Simulation summary

Compound & Space group & Theory & Result \\
\hline
YPdSn$_2$ & P4/nmm & DFT-r2SCAN & number of electrons in occupied 4d states per Y atom 2.1; occupied Y 4d band center relative to the Fermi level -2.24 eV; number of electrons in occupied 4d states per Pd atom 9.3; occupied Pd 4d band center relative to the Fermi level -3.27 eV; number of electrons in occupied 5s states per Sn atom 1.4; occupied Sn 5s band center relative to the Fermi level -7.20 eV \\
La2Rh2Ag & P4/mbm & DFT-r2SCAN & number of electrons in occupied 5d states per La atom 2.1; occupied La 5d band center relative to the Fermi level -2.42 eV; number of electrons in occupied 4f states per La atom 0.2; occupied La 4f band center relative to the Fermi level -1.93 eV; number of electrons in occupied 4d states per Rh atom 8.4; occupied Rh 4d band center relative to the Fermi level -2.18 eV \\
YZn3Ga2 & Immm & DFT-r2SCAN & number of electrons in occupied 4d states per Y atom 2.5; occupied Y 4d band center relative to the Fermi level -2.86 eV; number of electrons in occupied 3d states per Zn atom 9.9; occupied Zn 3d band center relative to the Fermi level -7.92 eV; number of electrons in occupied 4s states per Ga atom 1.4; occupied Ga 4s band center relative to the Fermi level -7.14 eV \\
C₁₂H₈AgN₂O₄ & No. 14 & r2SCAN+rVV10 & number of electrons in occupied 4d states per Ag atom 9.5; Ag 4d-band center vs. VBM (occupied states) -3.45 eV; number of electrons in occupied 2p states per C atom 2.6; C 2p-band center vs. VBM (occupied states) -5.56 eV; number of electrons in occupied 2p states per O atom 4.7; O 2p-band center vs. VBM (occupied states) -3.50 eV \\
SrMgAgAu2 & I-4m2 & DFT-r2SCAN & number of electrons in occupied 4d states per Ag atom 9.9; occupied Ag 4d band center relative to the Fermi level -4.85 eV; number of electrons in occupied 5d states per Au atom 9.8; occupied Au 5d band center relative to the Fermi level -4.72 eV \\
ScPd2AuZn2 & P-3m1 & DFT-r2SCAN & number of electrons in occupied 3d states per Zn atom 10; occupied Zn 3d band center relative to the Fermi level -7.47 eV \\
fcc neodymium & Fm$\bar{3}$m & DFT-r2SCAN & number of electrons in occupied 5d states per Nd atom 2.2; occupied Nd 5d band center relative to the Fermi level -0.88 eV \\
BaCoO2Cl & Cmcm & r2SCAN+U & number of electrons in occupied 5p states per Ba atom 5.9; Ba 5p-band center vs. VBM (occupied states) -10.82 eV; number of electrons in occupied 3d states per Co atom 7.0; Co 3d-band center vs. VBM (occupied states) -3.32 eV; number of electrons in occupied 2p states per O atom 5.1; O 2p-band center vs. VBM (occupied states) -2.51 eV \\
MAX-phase V$_2$GeC & - & DFT-r2SCAN & number of electrons in occupied 2p states per C atom 3.3; occupied C 2p band center relative to the Fermi level -4.72 eV \\
NaInGe2O6 & C2/c & DFT-r2SCAN & number of electrons in occupied 4p states per Ge atom 1.0; Ge 4p-band center vs. VBM (occupied states) -3.98 eV; number of electrons in occupied 2p states per O atom 5.0; O 2p-band center vs. VBM (occupied states) -2.28 eV \\
Zr$_2$GeAs$_3$ & P$\bar{4}$m2 & DFT-r2SCAN & number of electrons in occupied 4d states per Zr atom 3.0; occupied Zr 4d band center relative to the Fermi level -2.61 eV; number of electrons in occupied 4s states per Ge atom 1.4; occupied Ge 4s band center relative to the Fermi level -8.49 eV; number of electrons in occupied 4p states per Ge atom 2.7; number of electrons in occupied 4s states per As atom 1.6 \\
ZnIr₅Sc₂B₂ & P4/mbm & DFT-r2SCAN & number of electrons in occupied 3d states per Sc atom 1.9; occupied Sc 3d band center relative to the Fermi level -2.97 eV; number of electrons in occupied 5d states per Ir atom 8.0; occupied Ir 5d band center relative to the Fermi level -3.42 eV; number of electrons in occupied 3d states per Zn atom 9.9; occupied Zn 3d band center relative to the Fermi level -7.08 eV \\
Ti$_4$Ga$_2$AlGe$_5$ & I$\bar{4}$m2 & DFT-r2SCAN & number of electrons in occupied 3p states per Al atom 2.1; occupied Al 3p band center relative to the Fermi level -4.31 eV; number of electrons in occupied 4s states per Ge atom 1.4; occupied Ge 4s band center relative to the Fermi level -8.66 eV; number of electrons in occupied 4p states per Ge atom 2.9; occupied Ge 4p band center relative to the Fermi level -3.48 eV \\
Ca$_2$AgZn$_3$Ge$_4$ & P$\bar{4}$m2 & DFT-r2SCAN & number of electrons in occupied 4d states per Ag atom 9.8; occupied Ag 4d band center relative to the Fermi level -5.24 eV; number of electrons in occupied 3d states per Zn atom 9.9; occupied Zn 3d band center relative to the Fermi level -7.72 eV; number of electrons in occupied 4s states per Ge atom 1.7; occupied Ge 4s band center relative to the Fermi level -8.52 eV \\
Sr$_3$ScRhO$_6$ & R$\bar{3}$c & DFT-r2SCAN & number of electrons in occupied 3d states per Sc atom 1.3; Sc 3d-band center vs. VBM (occupied states) -3.40 eV; number of electrons in occupied 4d states per Rh atom 7.3; Rh 4d-band center vs. VBM (occupied states) -2.47 eV; number of electrons in occupied 2p states per O atom 5.1; O 2p-band center vs. VBM (occupied states) -3.12 eV \\
C$_{12}$H$_{13}$F$_3$N$_2$O$_4$ & P2$_1$ & r2SCAN+rVV10 & number of electrons in occupied 2p states per C atom 2.5; C 2p-band center vs. VBM (occupied states) -4.68 eV; number of electrons in occupied 1s states per H atom 0.6; H 1s-band center vs. VBM (occupied states) -5.53 eV; number of electrons in occupied 2p states per O atom 4.5; O 2p-band center vs. VBM (occupied states) -3.38 eV \\
Ti4ZnSbN2 & P-6m2 & DFT-r2SCAN & number of electrons in occupied 3d states per Ti atom 2.8; occupied Ti 3d band center relative to the Fermi level -2.54 eV; number of electrons in occupied 3d states per Zn atom 9.9; occupied Zn 3d band center relative to the Fermi level -6.95 eV; number of electrons in occupied 5s states per Sb atom 1.6; occupied Sb 5s band center relative to the Fermi level -10.54 eV \\
Hf$_6$ZnSb$_2$ & P$\bar{6}$2m & DFT-r2SCAN & number of electrons in occupied 5p states per Sb atom 3.6; occupied Sb 5p band center relative to the Fermi level -3.93 eV \\
LaMn$_2$As$_2$ & I4/mmm & DFT-r2SCAN & number of electrons in occupied 5d states per La atom 2.1; number of electrons in occupied 4f states per La atom 0.2; occupied La 4f band center relative to the Fermi level -2.27 eV; number of electrons in occupied 3d states per Mn atom 5.6; occupied Mn 3d band center relative to the Fermi level -3.62 eV; number of electrons in occupied 4s states per As atom 1.6 \\
Ti$_4$FeCo$_3$ & P4/mmm & DFT-r2SCAN & number of electrons in occupied 3d states per Ti atom 2.9; occupied Ti 3d band center relative to the Fermi level -2.32 eV; number of electrons in occupied 3d states per Fe atom 6.9; occupied Fe 3d band center relative to the Fermi level -1.99 eV; number of electrons in occupied 3d states per Co atom 7.8; occupied Co 3d band center relative to the Fermi level -2.63 eV \\
RbTlAu2S2 & Amm2 & r2SCAN+rVV10 & number of electrons in occupied 4p states per Rb atom 6.0; Rb 4p-band center vs. VBM (occupied states) -10.76 eV; number of electrons in occupied 6s states per Tl atom 1.9; Tl 6s-band center vs. VBM (occupied states) -4.79 eV; number of electrons in occupied 6p states per Tl atom 1.0; number of electrons in occupied 5d states per Au atom 9.5 \\
BaZnBe2O4 & P-62c & DFT-r2SCAN & number of electrons in occupied 5p states per Ba atom 5.8; Ba 5p-band center vs. VBM (occupied states) -10.52 eV; number of electrons in occupied 3d states per Zn atom 9.9; Zn 3d-band center vs. VBM (occupied states) -5.28 eV; number of electrons in occupied 2p states per O atom 5.2; O 2p-band center vs. VBM (occupied states) -2.30 eV \\
Pd$_8$Ge$_2$Bi & C2/m & DFT-r2SCAN & number of electrons in occupied 4d states per Pd atom 9.3; occupied Pd 4d band center relative to the Fermi level -2.94 eV; number of electrons in occupied 4s states per Ge atom 1.4; occupied Ge 4s band center relative to the Fermi level -9.61 eV; number of electrons in occupied 4p states per Ge atom 2.7; occupied Ge 4p band center relative to the Fermi level -4.44 eV \\
YMg$_4$Rh$_2$ & P4$_2$/mnm & DFT-r2SCAN & number of electrons in occupied 4d states per Y atom 2.1; occupied Y 4d band center relative to the Fermi level -2.17 eV; number of electrons in occupied 4d states per Rh atom 8.9; occupied Rh 4d band center relative to the Fermi level -2.10 eV \\
MnInAlSe$_4$ & I$\bar{4}$ & r2SCAN+rVV10 & number of electrons in occupied 3d states per Mn atom 5.3; Mn 3d-band center vs. VBM (occupied states) -2.47 eV; number of electrons in occupied 5s states per In atom 1.0; In 5s-band center vs. VBM (occupied states) -5.91 eV; number of electrons in occupied 5p states per In atom 1.6; number of electrons in occupied 3p states per Al atom 1.7 \\
Co$_3$Cu$_2$Al$_8$ & Cmmm & DFT-r2SCAN & number of electrons in occupied 3d states per Co atom 8.1; occupied Co 3d band center relative to the Fermi level -1.71 eV; number of electrons in occupied 3d states per Cu atom 9.7; occupied Cu 3d band center relative to the Fermi level -4.27 eV; number of electrons in occupied 3p states per Al atom 2.2; occupied Al 3p band center relative to the Fermi level -3.71 eV \\
C21H14FIO2S & P-1 & r2SCAN+rVV10 & number of electrons in occupied 2p states per C atom 2.8; C 2p-band center vs. VBM (occupied states) -5.19 eV; number of electrons in occupied 1s states per H atom 0.7; H 1s-band center vs. VBM (occupied states) -6.03 eV; number of electrons in occupied 2p states per O atom 4.4; O 2p-band center vs. VBM (occupied states) -4.38 eV \\
PaHSeI & R3m & r2SCAN+rVV10 & number of electrons in occupied 6d states per Pa atom 2.6; number of electrons in occupied 5f states per Pa atom 1.8; occupied Pa 5f band center relative to the Fermi level -1.59 eV; number of electrons in occupied 1s states per H atom 1.0; occupied H 1s band center relative to the Fermi level -4.95 eV; number of electrons in occupied 4p states per Se atom 4.3 \\
La$_3$Ag$_3$Sb$_4$ & I$\bar{4}$3d & r2SCAN+rVV10 & number of electrons in occupied 5s states per Sb atom 1.6; Sb 5s-band center vs. VBM (occupied states) -8.99 eV; number of electrons in occupied 5p states per Sb atom 3.8; Sb 5p-band center vs. VBM (occupied states) -2.06 eV \\
TiCo$_6$Al$_5$ & Cmmm & DFT-r2SCAN & number of electrons in occupied 3d states per Ti atom 2.9; occupied Ti 3d band center relative to the Fermi level -2.65 eV; number of electrons in occupied 3d states per Co atom 8.0; occupied Co 3d band center relative to the Fermi level -2.08 eV; number of electrons in occupied 3p states per Al atom 2.4; occupied Al 3p band center relative to the Fermi level -4.17 eV \\
MgIrGa3 & P21/m & DFT-r2SCAN & number of electrons in occupied 5d states per Ir atom 8.2; occupied Ir 5d band center relative to the Fermi level -3.13 eV; number of electrons in occupied 4s states per Ga atom 1.1; occupied Ga 4s band center relative to the Fermi level -6.63 eV; number of electrons in occupied 4p states per Ga atom 2.2; occupied Ga 4p band center relative to the Fermi level -4.03 eV \\
LaYGa$_6$ & P$\bar{6}$m2 & DFT-r2SCAN & number of electrons in occupied 5d states per La atom 2.4; occupied La 5d band center relative to the Fermi level -2.41 eV; number of electrons in occupied 4f states per La atom 0.2; occupied La 4f band center relative to the Fermi level -1.51 eV; number of electrons in occupied 4d states per Y atom 2.1; occupied Y 4d band center relative to the Fermi level -2.23 eV \\